r2SCAN gives beta-niobium subcarbide (213̄1) a work function φ of 3.7 eV.

r2SCAN predicts that TcV₈ (space group R3̄) (remark: the magnetic order is undecided) has a maximum local moment m_max of 0.47 μB, a μ_0M_s of 0.13 T and an absolute DOS spin polarization at E_F of 11 %.

r2SCAN gives 2H-CuScO2 (space group P63/mmc) a density of 4.59 g/cm³, an energy relative to competing phases of 12 meV atom⁻¹ and a cohesive energy of the solid of 5.98 eV/atom.

r2SCAN+rVV10 predicts that YCu2Te3 (space group C2/m) has a G of 25 GPa and a Young's modulus E of 65 GPa.

r2SCAN predicts that Al₂Mo₃Nb₃ (101̄0) (space group R32) has a γ_surf of 2.5 J/m2.

r2SCAN gives Co₆Mn₅Si (001) (space group Immm) a γ_surf of 2.3 J/m2.

r2SCAN gives magnesium dissolved at low concentration in Ni₄Co₂₅ (space group I4̄3m) an enthalpy of solution of Mg of -0.40 eV, a heat of solution of magnesium at its solubility limit of -0.07 eV and a ΔV_rel(Mg) of 4.7 Å^3.

r2SCAN with the RPA's correction gives a neutral vacancy on the O sublattice in HfGeO₄ (hafnium germanate) (space group I4₁/amd) an oxygen vacancy energy E_vac with the random-phase approximation (RPA) correction of 4.20 eV.

r2SCAN gives Al₃U₂Si (space group R3̄m) an average energy of a set of vacancies of 1.70 eV.

r2SCAN predicts that AlBeLa₃S₇ (101̄0) (space group P6₃) has a γ_surf of 0.6 J/m2.

the study of doping limits (r2SCAN, against HSE06's band edges) predicts that SnZn₂Se₄ (space group I4̄2m) has a CBM energy minus n-type Fermi-level pinning energy of 0.11 eV, a p-type pinning level E_pin − E_VBM of 0.41 eV and a larger of the doping-limit offsets E_C − E_lim(n) and E_lim(p) − E_V of 0.41 eV.

HSE06, as a correction to r2SCAN+rVV10 gives GaCdAgTe₃ (110) (space group I4̄2d) a HSE06 ionization potential of 5.49 eV and a HSE06 electron affinity of the most stable surface of 4.28 eV.

B3LYP gives ordered In₀.₀₆₂₅Ga₁.₉₃₇₅O₃ (space group R3) a mean atomic volume of 10 A^3/atom.

r2SCAN gives Sc₁₈MnY₈N₂₇ (201̄) (space group C2/m) (remark: may be polar) a γ_surf of 1.7 J/m2.

r2SCAN+rVV10 gives In₂SiS₃ (space group P1̄) a magnetization M of 0.0 μB/atom.

r2SCAN gives Al₂CdTi (space group P4/mmm) a magnetization M of 0.0 μB/atom.

r2SCAN predicts that NbW4 (space group C2/m) has a density of 16.94 g/cm³, an energy relative to competing phases of 9 meV atom⁻¹, a cohesive energy of the solid of 7.71 eV/atom and an electronic density of states at the Fermi level N(E_F) of 0.37 per eV per atom.

the study of a defect (r2SCAN, against HSE06's band edges) predicts that an interstitial Li atom in SnCdCu₂SeS₃ (space group Cm) has an E_form (mid-gap Fermi level, growth conditions favoring the defect) of 0.72 eV and an interstitial E_f at E_F = E_g/2 (elemental chemical potential) of -1.20 eV.

r2SCAN gives BiAg₃Se₄ (110) (space group C2/m) a γ_surf of 0.4 J/m2.

r2SCAN predicts that Zr4MnCu (space group P4/mcc) has a magnetization M of 0.0 μB/atom.

r2SCAN+rVV10 gives hcp Mg (space group P63/mmc) a bulk modulus K of 40 GPa. As measured, it has a bulk modulus of 35.4 GPa (300 K).

r2SCAN+rVV10 predicts that TiZr₃Sr₄O₁₂ (101) (space group I4mm) has a γ_surf of 1.5 J/m2.

r2SCANh predicts that W₁₆Sc₁₆PN₄₇ (space group P1) has a theoretical band gap including spin-orbit coupling of 1.50 eV, a density of 7.69 g/cm³ and an energy relative to competing phases of 121 meV atom⁻¹.

r2SCAN+U gives MgFe2O4 (space group Imma) a magnetization M of 0.0 μB/atom. When MgFe2O4 (spinel, Fd-3m) is measured, the saturation moment per atom is 0.157 μB (extrapolated to 0 K).